Computed values

monoclinic Li2AgPaS4 in P2/m was studied in DFT (r2SCAN), where its occupied S 3p band center relative to the valence band maximum equals -3.00 eV.
Within r2SCAN+rVV10, orthorhombic K2HgSnTe2Se2 in Fmm2 is found to have an occupied Se 4p band center relative to the valence band maximum of -1.73 eV.
Within DFT (r2SCAN), orthorhombic NaCuNpSe3 in Cmcm is found to have an occupied Se 4p band center relative to the valence band maximum of -2.37 eV.
Within r2SCAN+rVV10, orthorhombic RbZnNpTe3 in Cmcm is found to have an occupied Np 5f band center relative to the valence band maximum of -0.91 eV, a number of electrons in occupied 5s states per Te atom of 1.8, an occupied Te 5s band center relative to the valence band maximum of -11.22 eV, a number of electrons in occupied 5p states per Te atom of 4.8 and an occupied Te 5p band center relative to the valence band maximum of -2.65 eV.
Within r2SCAN+rVV10, K2LiSnCl5 in Cmc21 is found to have an occupied Cl 3p band center relative to the valence band maximum of -1.96 eV.
Within r2SCAN+rVV10, orthorhombic RbZnScSe3 in Cmcm is found to have an occupied Se 4p band center relative to the valence band maximum of -2.11 eV.
Within r2SCAN+rVV10, monoclinic RbGaGeS4 in P2_1 is found to have an occupied Ge 4s band center relative to the valence band maximum of -9.67 eV, a number of electrons in occupied 4p states per Ge atom of 2.2, a number of electrons in occupied 3p states per S atom of 4.7 and an occupied S 3p band center relative to the valence band maximum of -1.89 eV.
RbLiSnTe2 in C2/m was studied in r2SCAN+rVV10, where its occupied Te 5s band center relative to the valence band maximum equals -10.47 eV, its number of electrons in occupied 5p states per Te atom equals 4.8 and its occupied Te 5p band center relative to the valence band maximum equals -1.79 eV.
Within r2SCAN+rVV10, monoclinic KAcSnSe3 in P2_1/m is found to have an occupied Sn 5s band center relative to the valence band maximum of -5.94 eV, a number of electrons in occupied 5p states per Sn atom of 2.0, a number of electrons in occupied 4p states per Se atom of 4.7 and an occupied Se 4p band center relative to the valence band maximum of -1.94 eV.
monoclinic Ag2MnP2S6 in C2/c was studied in r2SCAN+rVV10, where its occupied S 3p band center relative to the valence band maximum equals -3.21 eV.
monoclinic CsVP2S7 in C2 was studied in DFT (r2SCAN), where its occupied S 3p band center relative to the valence band maximum equals -3.01 eV.
monoclinic Na3Mn2USe6 in C2/m was studied in DFT (r2SCAN), where its occupied Se 4p band center relative to the valence band maximum equals -2.62 eV.
monoclinic Rb3PaSn2Te6 in C2/m was studied in r2SCAN+rVV10, where its occupied Sn 5s band center relative to the valence band maximum equals -5.51 eV, its number of electrons in occupied 5p states per Sn atom equals 1.8, its number of electrons in occupied 5s states per Te atom equals 1.7, its occupied Te 5s band center relative to the valence band maximum equals -10.44 eV, its number of electrons in occupied 5p states per Te atom equals 4.6 and its occupied Te 5p band center relative to the valence band maximum equals -1.90 eV.
monoclinic NaAg2Bi3Se6 in C2/m was studied in r2SCAN+rVV10, where its occupied Se 4p band center relative to the valence band maximum equals -2.69 eV.
orthorhombic CaAgPaS4 in Imma was studied in r2SCAN+rVV10, where its occupied S 3p band center relative to the valence band maximum equals -1.79 eV.
Sn2ICl3 in C2/m was studied in r2SCAN+rVV10, where its occupied Cl 3p band center relative to the valence band maximum equals -2.63 eV.